BiSbTe3 (space group R3m, rhombohedral) was studied in PBE+D3(BJ), where its unit-cell edge length a equals 4.330 angstrom, its length of lattice vector c equals 29.91 angstrom, its crystallographic density Dx equals 7.321 g/cm^3, its mean distance to the closest neighbouring atom equals 3.063 angstrom, its shortest center-to-vertex distance in the Bi coordination polyhedron equals 3.064 angstrom and its maximum distance from Bi to its first-shell neighbors equals 3.229 angstrom.
ordered InGa0.5Al0.5O3 (space group P-6m2, hexagonal) (+2.4% biaxial strain in the (0001) plane) was studied in DFT-PBEsol, where its strain energy equals 11.55 meV/atom and its average in-plane stress (tensile positive) equals 6.647 GPa.